First-principles data

When ordered CsZnAs₀.₅P₀.₅ (space group No. 12) is calculated with PBEsol, the bulk modulus B is 36 GPa.
We ran PBEsol on Mg₄ZnCdO₆ (space group No. 12) and found that its bulk modulus B is 158 GPa.
When Sr₂ZnO₃ (space group No. 71) is calculated with SevenNet-l3i5 (machine-learned potential), the bulk modulus B is 87 GPa.
When LiAg₄Cl₅ (space group No. 87) is calculated with PBEsol, the bulk modulus B is 51 GPa.
We ran PET-OMat-S (machine-learned potential) on CaY₂Ru (space group No. 123) and found that its bulk modulus B is 42 GPa.
When Mg₂YSbO₆ (space group No. 148) is calculated with SevenNet-l3i5 (machine-learned potential), the bulk modulus B is 134 GPa.
When Co₅IrNi₃ (space group No. 157) is calculated with PET-OMat-S (machine-learned potential), the bulk modulus B is 162 GPa.
When CuCd₂GaS₄ (space group No. 82) is calculated with PET-OMAD-S (machine-learned potential), the bulk modulus B is 70 GPa.